Calculated properties

compound & symmetry & case & theory & remark & result \\
\hline
Bi₄STeSe₄ & Cm & - & PBEsol+D3(BJ) & doubtful: it includes the strain energy of another functional's geometry & formation energy -0.37 eV atom⁻¹ \\
NaRaIrH₆ & F4̄3m & (110) facet, 5.6-Å-thick slab & HISS+SOC & - & E_vac − E_CBM 1.05 eV \\
Cr₅Al₈ & R3m & - & r²SCAN & doubtful & density of states within about 0.4 eV of the Fermi energy 0.507 states/eV per atom; spin polarization near the Fermi level -24.26 %; largest on-site spin moment 2.225 μ_B \\
SrPb₄Se₅ & Immm & (010) facet, 9.2-Å-thick slab & HSEsol & - & calculated Eg^dir 1.597 eV \\
CoNi₂Au₃Sn₆ & C2/m & (100) facet, 6.3-Å-thick slab & MACE-MPA-0 (machine-learned potential) & - & surface energy 0.91 J/m^2 \\
TaGa₂Al & I4/mmm & (100) facet, 15.2-Å-thick slab & PET-OMAD-S (machine-learned potential) & - & surface energy 1.64 J/m^2 \\
CaMgP₂Se₆ & R3 & 2D slab, N = 3 layers & rVV10 & - & electron effective mass 0.49 m_e \\
WTi3O8 & Immm & (001) surface, 10.0 Å film & r²SCAN & - & nearest-neighbor distance averaged over all atoms 1.906 Å; film thickness t from the outermost nuclear positions 9.127 Å; min. internuclear distance 1.805 Å \\
Ir₂Ni₈Zn & C2/m & (100) facet, 12.2-Å-thick slab & HSE06 & - & density of states within about 0.2 eV of the Fermi energy 0.239 states/eV per atom; spin polarization near the Fermi level 20.52 %; largest on-site spin moment 1.107 μ_B \\
Sc₃SnO & P4/mbm & (100) facet, 9.2-Å-thick slab & HSE06 & - & calculated VBM–CBM gap 0.00 eV \\
Ba₂LaO₃ & - & thin (001)-oriented layer, thickness ≈ 12 Å, indices referred to the ordered cell, Sr substituted for the outermost Ba & r²SCAN & - & density of states within about 0.2 eV of the Fermi energy 0.361 states/eV per atom \\
LaNiGeN & P4/nmm & neutral Ni_Ge center, 32 atoms/cell & r2SCAN+rVV10 & - & density of states within about 0.4 eV of the Fermi energy 0.464 states/eV per atom \\
Ta4Mo3 & C2/m & (100) surface, 15.2 Å film & r2SCAN+rVV10 & - & calculated VBM–CBM gap 0.00 eV \\
Mn4ZnGaC2 & P-6m2 & - & PET-OMat-S (machine-learned potential) & - & incompressibility 154 GPa \\
AuCu4Sn3 & Pmm2 & - & HSE06 & - & density of states within about 0.4 eV of the Fermi energy 0.344 states/eV per atom \\
W₃Ti₅Si₈ & Pmm2 & neutral V_Ti center (site 3 of 3), 32 atoms/cell & PBEsol & - & density of states within about 0.4 eV of the Fermi energy 0.561 states/eV per atom \\